Simulation summary

We ran DFT-PBEsol on rhombohedral SbN$_{3}$ in R3 and found that its optical constant k at λ = 193 nm is 1.506.